Calculated properties

Formula; System; Functional; Remark; Core-level Sb 3d5/2 binding energy (from the vacuum level of the adsorbate-free surface, calibrated to one measured line) [eV]
α-cristobalite SiO2(101) surface with 4.9 single silanol groups per nm²; "Sb atom (in C2H7NOSb; bonded to O and N, and to O of the surface) of the adsorbed product of the step O-Sb(NMe2)2* + H2O → O-Sb(NMe2)(OH)* + HNMe2 (earlier: Sb(NMe2)3 binds at O-H and loses NMe2 as HNMe2), at a coverage of 0.61/nm²"; PBEsol ΔSCF on r2SCAN+rVV10 geometries; "its lab check passed, but had no case like this; its calibration, in a metal, may not carry over; the product may have lower forms; less sure, as electrons probably drifted into a level that the hole pulls down"; 536.49